Crystal; Theory; Remark; Migration energy of the Mo–vacancy pair on Rh sites along [1-10] [eV]; Migration energy of the Mo–vacancy pair on Rh sites along [11-2] [eV]
diffusive transport of molybdenum along the Σ3[1-10](111) symmetric tilt GB in rhodium (fcc); RPBE; the same calculation in r2SCAN missed its lab check; 1.86; 1.86